First-principles data

TlMnCl3 (Pnma, no. 62) by r2SCAN+U => conduction-band effective mass along c 0.99 m₀, electron effective mass me* along the a direction 1.0 m₀, effective electron mass in the b direction 1.0 m₀
CsCa(NO2)3 (R3, no. 146) by r²SCAN => electron eff. mass (ab plane) 6.2 m₀, conduction-band effective mass along c 7.4 m₀
Ga2Te2Se (Cc) by r2SCAN+rVV10 => effective electron mass in the b direction 0.20 m₀, electron effective mass me* along the a direction 0.22 m₀, electron effective mass perpendicular to the ab plane 1.4 m₀
C8H6Br4 (P2_1/c, no. 14) by r2SCAN+rVV10 => effective electron mass in the b direction 1.6 m₀, conduction-band effective mass at 8° from [10−1] 19 m₀, conduction-band effective mass at 10° from [101] 28 m₀
Tl2InAlF6 (R-3) by r²SCAN => electron eff. mass (ab plane) 0.67 m₀, conduction-band effective mass along c 0.46 m₀
CaAl2F8 (C2/c, no. 15) by r²SCAN => conduction-band effective mass at 16° from [10−1] 0.56 m₀, effective electron mass in the b direction 0.60 m₀, conduction-band effective mass at 23° from [101] 0.61 m₀
Tl2MnTi2S6 (C2/m, no. 12) by r²SCAN => effective mass of electrons at an angle of 3° to the crystallographic a axis 0.82 m₀, electron mass transverse to that direction 1.6 m₀
Li4CdO3 (R-3m, no. 166) by r²SCAN => electron eff. mass (ab plane) 0.57 m₀, conduction-band effective mass along c 0.85 m₀
K3ScTa2O8 (P-3m1, no. 164) by r²SCAN => electron eff. mass (ab plane) 1.0 m₀, conduction-band effective mass along c 2.8 m₀
Sr2MnNbO6 (C2/c, no. 15) by r2SCAN+U => [10−1]-direction electron mass 0.44 m₀, [101]-direction electron mass 6.3 m₀, effective electron mass in the b direction 6.6 m₀
Na2TmSbTe4 (P2/m, no. 10) by r2SCAN+rVV10 => effective electron mass in the b direction 0.14 m₀, effective mass of electrons at an angle of 3° to the crystallographic a axis 0.28 m₀, electron m* at 3° relative to the a–b plane normal 0.45 m₀
monoclinic Pb3(PO4)2 by r2SCAN+rVV10 => conduction-band effective mass at 21° from [10−1] 0.54 m₀, effective electron mass in the b direction 1.1 m₀, [101]-direction electron mass 1.7 m₀